Calculated properties

r2SCAN+rVV10 run on free-standing (011) slab of polar orthorhombic (Pca21) Hf₀.₅Zr₀.₅O₂ with 12 cation layers, polar axis c, Hf and Zr in alternate planes, with 1 × (OH⁻ added on the positive face and H⁺ added on the negative face) per 37 Å² cell (remark: not checked against measurements; the bare film is only metastable) finished: adsorption energy ΔE_ads of H₂O on the bare slab, normalized per pair of surface charges added (negative if stabilizing) = -4.087 eV
r2SCAN on r2SCAN+rVV10 geometries run on free-standing (111) slab of polar orthorhombic (Pca21) ZrO₂ with 10 cation layers, polar axis c, with 1 × (F⁻ added on the positive face and O replaced by F on the negative face) per 46 Å² cell (remark: not checked against measurements; the bare film is only metastable) finished: total-energy change from the pristine slab per charge pair introduced at the surfaces, with HF as reactant and H₂O as product (negative = exothermic) = -4.039 eV
LDA on r2SCAN+rVV10 geometries run on free-standing (101) slab of polar orthorhombic (Pca21) HfO₂ with 12 cation layers, polar axis c, with 1 × (OH⁻ added on the positive face and H⁺ added on the negative face) per 36 Å² cell (remark: not checked against measurements; the bare film is only metastable) finished: adsorption energy ΔE_ads of H₂O on the bare slab, normalized per pair of surface charges added (negative if stabilizing) = -4.325 eV